DFT results

- In4S3Se3 in Pm, sheet, 1 layer: HSE06+D3(BJ) (remark: doubtful) electron affinity 4.25 eV
- Ga4AlSb5 in I-4m2, (100) surface, 8.7 Å film: DFT-PBEsol electron affinity 4.08 eV
- triclinic In2SiS2Se in P-1, 2D slab, 2-layer-thick film: r2SCAN+rVV10 electron affinity 3.03 eV
- (11-20)-oriented rhombohedral Pb3Sn2S2Se3 surface in R3m, t_film = 8.4 Å: DFT (r2SCAN) (remark: doubtful: the cells may differ in a second way, such as a distortion that only some of them made, so their differences needn't come from the stated change) electron affinity 3.32 eV
- (11-20)-oriented rhombohedral YZnAsO surface in R-3m, t_film = 3.9 Å: SOGGA electron affinity 3.17 eV
- (1 1 0)-oriented monoclinic PbCO2Cl surface in C2/m, t_film = 8.3 Å: BLYP electron affinity 3.28 eV
- BiSeBr, neutral Se monovacancy in a sheet, 36-atom supercell: DFT-PBEsol (remark: doubtful) electron affinity 4.54 eV
- Ag2S3 in Fdd2, (100) surface, 15.0 Å film: hybrid DFT (HSE06) electron affinity 4.06 eV
- VSiO3, (001)-oriented film, ~10 Å thick, indexed on the ordered crystal's axes, outermost O replaced by Se: hybrid DFT (HSE06) (remark: doubtful) electron affinity 4.63 eV
- ZrSn2S6 in P-31m, sheet, 2 layers: rVV10 (remark: doubtful: the cells may differ in a second way, such as a distortion that only some of them made, so their differences needn't come from the stated change) electron affinity 6.01 eV
- (0 0 1)-oriented orthorhombic CsBeF3 surface in P212121, t_film = 12.9 Å: r2SCAN-L electron affinity 0.36 eV
- (1 0 0)-oriented orthorhombic Mg3ZnO4 surface in Imm2, t_film = 3.5 Å: DFT (r2SCAN) electron affinity 2.52 eV
- CsNaHgTe2 in I-4m2, (100) surface, 11.9 Å film: MGGAC electron affinity 3.37 eV
- (0 1 0)-oriented monoclinic Ge2Bi2Se5 surface in Cm, t_film = 11.5 Å: DFT (r2SCAN) electron affinity 3.75 eV
- In2GaPSb2 in I-4m2, (100) surface, 10.9 Å film: HISS electron affinity 3.86 eV
- (11-20)-oriented trigonal TlCdInBr6 surface in P312, t_film = 3.5 Å: DFT (LDA) electron affinity 3.69 eV
- half-Heusler LiZnAs in F-43m, (110) surface, 16.6 Å film: rev-vdW-DF2 electron affinity 3.53 eV
- (1 0 0)-oriented orthorhombic BaCaCdPAs surface in Cmc21, t_film = 8.7 Å: DFT (r2SCAN) electron affinity 2.69 eV
- monoclinic MgCd2Cl6 in C2/m, 2D slab, 1L: DFT (LDA) electron affinity 4.19 eV
- perovskite LuGaO3 in Pnma, (100) surface, 5.5 Å film: DFT-PBEsol electron affinity 3.38 eV
- CdGeN2, (010) film, about 14 Å thick (on the ordered crystal's own axes), with Hg for the outermost Cd: hybrid DFT (HSE06) electron affinity 4.40 eV
- CdHg4SSe4 in Imm2, (100) surface, 8.6 Å film: mBEEF electron affinity 4.88 eV
- (0 1 0)-oriented monoclinic Ba2Cu2HfS5 surface in C2/m, t_film = 7.8 Å: r2SCAN+rVV10 electron affinity 2.70 eV
- trigonal Li2PdBr6 in P-31m, 2D slab, 3-layer-thick film: r2SCAN+D3(BJ) electron affinity 5.96 eV